NiPdPtCu [No. 119] was studied in r2SCAN meta-GGA, where its 3d orbital population per Cu atom (occupied states) equals 9.7 and its mean energy of the filled copper 3d states measured from the Fermi level equals -2.40 eV.

Within r2SCAN meta-GGA, RhIrGa2 [P4/mmm] is found to have a 4d orbital population per Rh atom (occupied states) of 8.4, a mean energy of the filled rhodium 4d states measured from the Fermi level of -3.25 eV, a 5d orbital population per Ir atom (occupied states) of 8.1, a mean energy of the filled iridium 5d states measured from the Fermi level of -3.66 eV, a 4s orbital population per Ga atom (occupied states) of 1.0 and a mean energy of the filled gallium 4s states measured from the Fermi level of -8.54 eV.

Sr2NiSbO6 [No. 87] was studied in r2SCAN+U, where its 2p orbital population per O atom (occupied states) equals 5.2 and its centroid of the occupied O 2p PDOS (E_VBM = 0) equals -2.19 eV.

Within r2SCAN meta-GGA, LaNi4Cu8 [No. 139] is found to have a 5d orbital population per La atom (occupied states) of 2.5, a mean energy of the filled lanthanum 5d states measured from the Fermi level of -3.22 eV, a 4f orbital population per La atom (occupied states) of 0.2, a mean energy of the filled lanthanum 4f states measured from the Fermi level of -2.24 eV, a 3d orbital population per Ni atom (occupied states) of 8.9 and a mean energy of the filled nickel 3d states measured from the Fermi level of -1.67 eV.

KAg2PSe3S [Cm] was studied in r2SCAN+rVV10, where its 3p orbital population per K atom (occupied states) equals 6.0, its centroid of the occupied K 3p PDOS (E_VBM = 0) equals -14.02 eV, its 4d orbital population per Ag atom (occupied states) equals 9.9, its centroid of the occupied Ag 4d PDOS (E_VBM = 0) equals -3.95 eV, its 3p orbital population per P atom (occupied states) equals 2.9 and its 4p orbital population per Se atom (occupied states) equals 4.7.

Within r2SCAN+U, Ca2VWO6 [No. 12] is found to have a 3d orbital population per V atom (occupied states) of 3.4, a centroid of the occupied V 3d PDOS (E_VBM = 0) of -1.72 eV, a 5d orbital population per W atom (occupied states) of 3.1, a centroid of the occupied W 5d PDOS (E_VBM = 0) of -6.89 eV, a 2p orbital population per O atom (occupied states) of 5.1 and a centroid of the occupied O 2p PDOS (E_VBM = 0) of -5.18 eV.

K2MnV4O12 [No. 14] was studied in r2SCAN+U, where its 2p orbital population per O atom (occupied states) equals 4.8 and its centroid of the occupied O 2p PDOS (E_VBM = 0) equals -3.61 eV.

Within r2SCAN meta-GGA, Hf4Ir7Si6 [No. 229] is found to have a 5d orbital population per Hf atom (occupied states) of 3.1, a mean energy of the filled hafnium 5d states measured from the Fermi level of -4.27 eV, a 5d orbital population per Ir atom (occupied states) of 8.0, a mean energy of the filled iridium 5d states measured from the Fermi level of -4.40 eV, a 3p orbital population per Si atom (occupied states) of 2.9 and a mean energy of the filled silicon 3p states measured from the Fermi level of -5.21 eV.